{"compound": "monoclinic Ca6Cu2Sn7", "space_group": "C2/m", "method": "r²SCAN", "pressure derivative of the highest mode frequency [cm-1/GPa]": 6.0, "−d ln ω_max/d ln V": 1.47, "lowest mode Grüneisen parameter γ_i, excluding modes below 50 cm-1": 1.1, "K [GPa]": 48}